compound  symmetry  system  theory  remark  result
LuYLa4O9  Cm  neutral La monovacancy (site 3 of 4), 30 atoms/cell  r2SCAN  -  M_tot per cell 3 Bohr magnetons; max. atomic spin moment m_s 0.627 Bohr magnetons
NiWSi(001) slab  Pnma  film thickness 10.4 Å  HISS  -  N(E) within ~0.2 eV of E_F 0.381 states/eV per atom
Sr2AgAuO4  C2/m  neutral Ag-on-Sr antisite, 24-atom cell  r2SCAN  doubtful  M_tot per cell 1 Bohr magnetons
Co2Pd7Ni5  P3m1  -  WC  -  N(E) within ~0.4 eV of E_F 1.424 states/eV per atom; spin polarisation in the vicinity of the Fermi level -62.53 %; max. atomic spin moment m_s 1.989 Bohr magnetons
Co2ScBSi  I4mm  -  PET-OMat-S (machine-learned potential)  -  Voigt–Reuss–Hill shear modulus 105.3 GPa; Young's modulus (Voigt–Reuss–Hill average) 263.9 GPa; second-order elastic constant C11 307.0 GPa; second-order elastic constant C12 122.8 GPa; second-order elastic constant C13 119.7 GPa; second-order elastic constant C33 267.7 GPa
BiSnIn(11-20) slab  P3m1  film thickness 6.8 Å  PBEsol  -  E_surf 0.37 J/m2
GaFe4Sc  F-43m  Hf at the Sc position, site fraction 1/4  PET-OMat-S (machine-learned potential)  -  substitution energy E_sub -0.21 eV
TiZr2Ge2  P4/mbm  -  r2SCAN  -  V/N 18.5 Å3/atom
Ga2ZnZr  P4/mmm  -  PBEsol  -  cell length a 4.045 Å; lattice parameter c 3.964 Å; mass density 7.580 g/cm3; avg. NN distance r_NN 2.832 Å; average distance between Zr and its 12 nearest neighbours 2.841 Å
Ti2NAs(11-20) slab  R3m  film thickness 4.7 Å  r2SCAN  -  ionization energy 4.16 eV
SnZrO4  C2/c  -  r2SCAN+rVV10  -  calculated direct band gap 4.161 eV
BiAgSrSe3  P2_1/m  -  HSE06  -  calculated band gap 1.50 eV